Simulation summary

With r2SCAN, we obtain for ordered Mg0.5Cd0.25Hg0.25Se (Pm, No. 6) (+0.5% biaxial strain parallel to (100)) a maximum first-shell Hg–neighbour separation r_max of 3.192 angstrom and a strain perpendicular to the (100) plane of -0.424 %.
With HSE06+D3, we obtain for C2HgN2S2 (C2/m, No. 12) (at 2 GPa) a maximum first-shell Hg–neighbour separation r_max of 2.661 angstrom and a change in cell volume of -11.61 %.
With HSE06, we obtain for ordered Cu2HgSi0.5Ge0.5S4 (Pm, No. 6) (+1% uniaxial deformation along [100]) a maximum first-shell Hg–neighbour separation r_max of 2.594 angstrom and a mean ε_trans of -0.269 %.
With r2SCAN, we obtain for ordered Hg0.25Cd0.75O (Pmmm, No. 47) (-1.5% uniaxial deformation along [010]) a maximum first-shell Hg–neighbour separation r_max of 2.453 angstrom and a mean ε_trans of 0.628 %.
With HSE06, we obtain for CdZn3Hg2S5Se (Cm, No. 8) (+2.4% biaxial strain parallel to (001)) a maximum first-shell Hg–neighbour separation r_max of 2.644 angstrom and a strain perpendicular to the (001) plane of -1.841 %.
With HSE06+D3, we obtain for Hg2Br3I (Cm) (at 1 GPa) a maximum first-shell Hg–neighbour separation r_max of 2.641 angstrom and a change in cell volume of -11.18 %.
With HSE06, we obtain for ordered Mg0.25Cd0.5Hg0.25Te (Pm, No. 6) (at 6 GPa) a maximum first-shell Hg–neighbour separation r_max of 2.811 angstrom and a change in cell volume of -11.85 %.
Calculations on ordered Hg0.5Mg0.5Se (Pmc2_1, No. 26) with HSE06 yield a maximum first-shell Hg–neighbour separation r_max of 2.674 angstrom.
With r2SCAN, we obtain for HgGaAlS3Se (P1, No. 1) (-2% biaxial strain parallel to (010)) a maximum first-shell Hg–neighbour separation r_max of 2.634 angstrom and a strain perpendicular to the (010) plane of 1.768 %.
Calculations on ordered Hg0.25Mg0.75Te (Amm2, No. 38) (+2% uniaxial deformation along [001]) with r2SCAN yield a maximum first-shell Hg–neighbour separation r_max of 2.856 angstrom and a mean ε_trans of -0.781 %.
Calculations on Mn3HgTe4 (manganese mercury telluride) (P1, No. 1) (-1.5% uniaxial deformation along [010]) with r2SCAN yield a maximum first-shell Hg–neighbour separation r_max of 2.841 angstrom and a mean ε_trans of 0.482 %.
With r2SCAN, we obtain for Hg4CdSe2Te3 (Imm2) a maximum first-shell Hg–neighbour separation r_max of 2.835 angstrom.